Computed values

crystal, space group, case, theory, remark, result
NiCu4, I4/mmm, "neutral Cu vacancy (next to 8 Cu and 4 Ni), 25-atom cell", HSE06 hybrid DFT, -, density of states N(E) averaged over approximately E_F ± 0.4 eV 0.325 states/eV per atom
YIrZn, Cmcm, "palladium on the iridium site, on 1 of 12 sublattice sites", r2SCAN meta-GGA, -, density of states N(E) averaged over approximately E_F ± 0.4 eV 0.455 states/eV per atom
TaW3S5Se3, P1, "antimony on the selenium site (site 3 of 3), on 1 of 6 sublattice sites", HSE06+D3(BJ), doubtful: the cell isn't fully relaxed, density of states N(E) averaged over approximately E_F ± 0.4 eV 0.304 states/eV per atom
Co2HfSi2, I4/mmm, "gallium on the silicon site, on 1 of 10 sublattice sites", DFT-LDA, -, density of states N(E) averaged over approximately E_F ± 0.4 eV 0.584 states/eV per atom
WMoCrC3, P-6, "nickel on the chromium site, on 1 of 6 sublattice sites", GGA-PBEsol, -, density of states N(E) averaged over approximately E_F ± 0.4 eV 0.359 states/eV per atom
Zr3NbCu2, P4/mmm, "tantalum on the niobium site, on 1 of 4 sublattice sites", SG4, -, density of states N(E) averaged over approximately E_F ± 0.4 eV 1.137 states/eV per atom
Ba5Ca, P4/mmm, "neutral calcium self-interstitial, supercell of 24 atoms", r2SCAN meta-GGA, -, density of states N(E) averaged over approximately E_F ± 0.4 eV 1.434 states/eV per atom
Pt12Ni3Cu, P4/mmm, -, HSE06 hybrid DFT, -, density of states N(E) averaged over approximately E_F ± 0.4 eV 0.597 states/eV per atom; spin polarization near the Fermi level -2.92 %; largest atomic spin magnetic moment 1.419 μB